First-principles data

Co3Ni5 [P4/mmm] was studied in GGA-PBEsol, where its stiffness matrix element C11 equals 448.4 GPa, its stiffness matrix element C12 equals 85.17 GPa, its stiffness matrix element C13 equals 178.1 GPa, its stiffness matrix element C33 equals 342.7 GPa, its stiffness matrix element C44 equals 162.4 GPa and its Poisson's ratio (Voigt–Reuss–Hill average) equals 0.280.
Within MACE-MPA-0 (machine-learned potential), Sc$_{4}$Fe$_{2}$O [I4/mmm, No. 139] is found to have a stiffness matrix element C11 of 105.2 GPa, a stiffness matrix element C12 of 61.43 GPa, a stiffness matrix element C13 of 45.98 GPa, a stiffness matrix element C33 of 93.60 GPa and a stiffness matrix element C44 of -66.85 GPa.
Within r²SCAN, face-centered cubic tantalum metal (remark: doubtful: the cell is unstable against strain in DFT) is found to have a stiffness matrix element C11 of 134.4 GPa, a stiffness matrix element C12 of 232.3 GPa and a stiffness matrix element C44 of 83.10 GPa.
Within r²SCAN, TaAs (tantalum arsenide) [P6$_{3}$/mmc, No. 194] (remark: doubtful: the cell is unstable against strain in DFT) is found to have a stiffness matrix element C11 of 175.0 GPa, a stiffness matrix element C12 of 182.9 GPa, a stiffness matrix element C13 of 34.37 GPa, a stiffness matrix element C33 of 364.2 GPa and a stiffness matrix element C44 of 12.28 GPa.
Within HSE, LuFe$_{2}$CoC [P4/mmm, No. 123] (remark: doubtful: the cell is unstable against strain in DFT) is found to have a stiffness matrix element C11 of 257.9 GPa, a stiffness matrix element C12 of 67.71 GPa, a stiffness matrix element C13 of 77.99 GPa, a stiffness matrix element C33 of 225.7 GPa and a stiffness matrix element C44 of -149.6 GPa.
Within PET-OMat-S (machine-learned potential), In$_{4}$Cd$_{3}$ [R-3m, No. 166] (remark: doubtful: it relaxed to a cell whose proportions differ from the given one's by over 8%) is found to have a stiffness matrix element C11 of 47.57 GPa, a stiffness matrix element C12 of 31.49 GPa, a stiffness matrix element C13 of 27.44 GPa, a stiffness matrix element C33 of 52.07 GPa and a stiffness matrix element C44 of 4.18 GPa.
Within rev-vdW-DF2, SrAg$_{2}$Te$_{2}$ [P-3m1, No. 164] (remark: doubtful: the cell is unstable against strain in DFT) is found to have a stiffness matrix element C11 of 58.23 GPa, a stiffness matrix element C12 of 40.83 GPa, a stiffness matrix element C13 of 33.05 GPa, a stiffness matrix element C33 of 60.36 GPa and a stiffness matrix element C44 of -22.82 GPa.
Within PET-OMat-S (machine-learned potential), Zn8Sn [I4/mmm] (remark: doubtful: the cell is unstable against strain in DFT) is found to have a stiffness matrix element C11 of 55.39 GPa, a stiffness matrix element C12 of 84.19 GPa, a stiffness matrix element C13 of 33.26 GPa, a stiffness matrix element C33 of 111.0 GPa and a stiffness matrix element C44 of -10.10 GPa.